Calculated properties

Q: What does ωB97M-V//r²SCAN+rVV10 give for CO2 adsorbed on α-cristobalite SiO2(101) with 2.4 × 10¹⁴ OSiMe3 and 2.4 × 10¹⁴ OH per cm² (not dissociated, surface concentration 0.61E14 cm-2) (remark: not checked against measurements; one of several forms of this termination; at best metastable, as a reacted form is lower in r2SCAN+rVV10)?
A: The E_ads (negative for stable adsorption) is -0.40 eV.